First-principles data

formula & space group & functional & shear modulus μ [GPa] & Young's modulus (Y) [GPa] & Poisson's ratio & density [g/cc] & bulk modulus B [GPa] & elastic anisotropy index Aᵁ & expt. \\
\hline
rhombohedral antimony triiodide & - & r2SCAN+rVV10 & 7.7 & 19.4 & 0.25 & 5.07 & 12.9 & 0.71 & density 4.917 g/cm³ (hexagonal, 290 K) \\
orthorhombic TiRuRhPt & Pmmm, #47 & DFT (r2SCAN) & 149 & 376 & 0.26 & 13 & 265 & 0.61 & - \\